First-principles data

crystal	symmetry	system	method	remark	result
Si(110) covered with hydrogen except at the reacting site	-	band of the rock of CH3 bonded to Si (mixed with the wag of SiH2 bonded to C and Ge; 2 modes per cell) at the reacting site after the step SiH3CH3(g) → SiH2CH3* + H* (at two bonded surface atoms (bare Ge and bare Ge)), A_cell = 1.3 nm²	r2SCAN+rVV10	the product may have lower forms	intensity-weighted band center in the harmonic approximation 873 cm^-1; harmonic wavenumber ν̃ of the deuterated analogue (D instead of H) 678 cm^-1
NiAl (nickel monoaluminide)	Pm-3m, no. 221	vacancy-mediated migration of potassium, occupying the Ni lattice site, associated with a missing Ni atom	PBEsol on r2SCAN geometries	not checked against measurements; an upper bound; activation energies built on it missed their lab check	migration barrier in all three dimensions 2.73 eV; highest transition-state energy among the impurity hops, referenced to the ground-state impurity–vacancy complex 0.29 eV
monoclinic HfO2	P21/c	W on Hf's site next to interstitial H, net spin 1 μB at charge -2 and 0 μB at charge -3	DD-r2SCAN + one-dimensional multiphonon theory with HSE06 coupling	such values missed their lab check badly, and real capture can be far faster	electron capture cross-section σn at 300 K via direct multiphonon emission, defect charge q = -2 before capture 1.8e-18 cm²
C	Fd-3m	B on C's site next to Mg on C's site, charge +1, spin 1, about C3v symmetry, nucleus: B with 3 C at 1.53 Å and 1 Mg at 1.87 Å, part of the defect, 3.26 Å from the atom with the most spin	r2SCAN on HSE06 geometries	in a test radical the isotropic part was over 25% off the all-electron value	isotropic hyperfine parameter a for ¹¹B -5.35 MHz; axial part b of the boron-11 hyperfine tensor (where A∥ = a + 2b) 0.12 MHz
clean (100) surface of TiN	-	one impact of a neutral 25 eV Cl atom, perpendicular impact aimed 1.08 Å off the topmost N and 1.12 Å off Ti 0.2 Å under the top, slab held at 0 K, depths counted downward from the highest host atom, negative above it	r2SCAN molecular dynamics	the total energy wasn't well conserved; one trajectory, not a mean	E_kin of the projectile at 41.5 fs 1.06 eV; E_kin of the projectile at 63.1 fs 1.78 eV; E_kin of the projectile at 98.7 fs 2.77 eV; E_kin of the projectile at 128.5 fs 2.94 eV; E_kin of the projectile at 144.7 fs 2.47 eV; E_kin of the projectile at 183.3 fs 2.15 eV
reaction of the OH⁻ anion with AlF2(H2O)–NHAl(OH)2(H2O) (model compound for AlN) that cleaves the Al–N linkage in water	-	3 additional explicit water molecules, 1 M etchant, hydrolysis	LC-ωPBE-D3(BJ)/SMD//B3LYP-D4	this method missed its lab check; the metal has fewer neighbors than in many solids, so may react far more easily than its film; the metal may hold too few waters; ωB97M-V's barriers on metals are below measured ones; forms with a further bridge, which can be much lower, were left out	activation free energy at 25 °C (largest rise from the reactants or any earlier minimum) 41.7 kJ mol⁻¹; per-bond log10 TST rate (rate in s⁻¹) for 1 M etchant at T = 25 °C 5.5
hydrogenated amorphous silicon (a-Si:H) containing 10% hydrogen (H12Si108 supercell)	-	one Ar atom, at one cell's bottleneck, in a ring of 11 Si atoms, centred 2.18 Å from the nearest atom of the undisturbed glass, closest contact Ar to Si 2.61 Å	r2SCAN on r2SCAN+rVV10 geometries	not checked against measurements; a learned potential made the glass	activation energy for permeation, from the gas phase to the top of the easiest path through the glass 5.52 eV; migration energy Em (deepest site to the peak of the lowest-barrier path across the glass) 5.22 eV
monoclinic ZrO2(-111) hydroxylated to 4.5 bridged OH groups/nm²	-	Cl atom (bonded to Ti; one of 2 alike) of intact adsorbed TiCl4, coverage 0.75 × 10¹⁴ cm⁻²	r2SCAN+rVV10	a bond of the surface opens	Cl-Ti bond distance 2.26 Å; vertical distance above the highest heavy atom of the adsorbate-free surface 3.4 Å